First-principles data

With PBEsol on HSE06 geometries, we obtain for Cr replacing Ga in GaAs (charge 0, spin 3/2, about C3v symmetry, nucleus: As with 4 Ga at 2.45 to 2.46 Å, 6.18 Å from the atom with the most spin, mean of 6 alike) (remark: the isotropic part lacks core polarization; in a test radical the isotropic part was over 25% off the all-electron value) an isotropic part of the ⁷⁵As hyperfine interaction of 1.01 MHz and a ⁷⁵As dipolar hyperfine coupling A_dip (A∥ = A_iso + 2A_dip) of -1.90 MHz.